1. A15 Nb3Ga (Pm-3n): DFT (r2SCAN) formation energy -0.24 eV per atom
2. rhombohedral AlNbC2 (R-3m): DFT (PBEsol) formation energy -0.09 eV per atom
3. cubic Rb4I3F (Pm-3m): DFT (PBEsol) formation energy -1.76 eV per atom
4. WMoCSi (Pmm2): revTPSS (remark: doubtful: it includes the strain energy of another functional's geometry) formation energy -0.02 eV per atom
5. tetragonal Pb2ZnSe2Te (I4/mmm): DFT-LDA formation energy -0.36 eV per atom
6. tetragonal LaPd2Pb (P4/mmm): optB88-vdW formation energy -0.54 eV per atom
7. rock-salt CdTe (Fm-3m): BLYP formation energy -0.30 eV per atom; vs measured: CdTe (F-43m): formation enthalpy -92.5 kJ/mol (single crystal, 298 K)
8. YAuGe (P63mc): DFT (r2SCAN) formation energy -0.93 eV per atom